Simulation summary

1. YTeSe in Immm: r2SCAN+rVV10 DOS at the Fermi level (SOC included) 0.17 per eV per atom
2. Sr2Pt4As3 in I-4m2: r²SCAN DOS at the Fermi level (SOC included) 0.52 per eV per atom
3. Ta2NbRu3 in Pmma: r²SCAN DOS at the Fermi level (SOC included) 0.51 per eV per atom, cohesive energy Ec including the spin-orbit interaction 6.96 eV atom⁻¹
4. ScTiSnN in P-3m1: r²SCAN DOS at the Fermi level (SOC included) 0.42 per eV per atom
5. Sc2Pt2Al3Ge in Cm: r²SCAN DOS at the Fermi level (SOC included) 0.25 per eV per atom
6. Ca2Y3Te6 in C2/m: r2SCAN+rVV10 DOS at the Fermi level (SOC included) 0.28 per eV per atom
7. La5PtIn2 in Pbam: r²SCAN DOS at the Fermi level (SOC included) 1.00 per eV per atom
8. Y5SbAs4 in I4/m: r2SCAN+rVV10 DOS at the Fermi level (SOC included) 0.09 per eV per atom
9. La2FeAuC in P4/mmm: r²SCAN DOS at the Fermi level (SOC included) 0.53 per eV per atom
10. La6SbAs3P2 in C2/m: r2SCAN+rVV10 DOS at the Fermi level (SOC included) 0.05 per eV per atom
11. MgAg2Au2Ga in Pmc2_1: r²SCAN DOS at the Fermi level (SOC included) 0.27 per eV per atom
12. Hf4InGeN2 in P-6m2: r²SCAN DOS at the Fermi level (SOC included) 0.36 per eV per atom